Simulation summary

a-InGaZnO4, O atom (bonded to 3 In; 3.30 Å from the defect) at interstitial H (charge -1; as a hydroxyl; nearest metals Zn at 2.4 Å, Zn at 2.5 Å, Zn at 2.6 Å, In at 2.6 Å and Ga at 2.8 Å) / r2SCAN (remark: such values missed their lab check; a learned potential made the glass; it may ionize in a larger cell; metals trap two of the electrons, and in HSE06 such forms are almost never as stable as charge +1) / electric quadrupole coupling constant C_Q of the O-17 nucleus 4.39 MHz / EFG asymmetry parameter η 0.39